Within r2SCAN+rVV10, HfZrS4 in C2/m (-1.5% uniaxial strain along [010]) is found to have a computed smallest direct gap of 1.206 eV.